Simulation summary

When ZrHfS<sub>4</sub> (space group P-4m2, tetragonal) is calculated with PBE, the ρ<sub>calc</sub> is 5.339 g/cm³, the mean nearest-neighbour distance is 2.541 Å, the lattice parameter along the a axis is 4.395 Å, the c is 6.408 Å and the ⟨d⟩ from the S site to its 2 NNs is 2.541 Å.
When SnZnLa<sub>6</sub>C<sub>2</sub> (space group P4/mmm, tetragonal) is calculated with PBEsol, the ρ<sub>calc</sub> is 6.404 g/cm³, the mean nearest-neighbour distance is 2.773 Å, the lattice parameter along the a axis is 5.133 Å, the c is 10.25 Å and the ⟨d⟩ from the Sn site to its 12 NNs is 3.646 Å.
We ran PBEsol on Sn<sub>2</sub>CuAuNi<sub>4</sub> (space group R-3m, rhombohedral) and found that its ρ<sub>calc</sub> is 11.23 g/cm³, its mean nearest-neighbour distance is 2.536 Å, its lattice parameter along the a axis is 4.235 Å and its ⟨d⟩ from the Au site to its 14 NNs is 2.805 Å.
We ran PBE on delafossite CuLaO<sub>2</sub> and found that its ρ<sub>calc</sub> is 5.298 g/cm³, its mean nearest-neighbour distance is 1.975 Å, its lattice parameter along the a axis is 3.866 Å, its c is 17.03 Å and its ⟨d⟩ from the La site to its 6 NNs is 2.456 Å. When it is measured, a = 3.833, c = 17.092 Å (delafossite).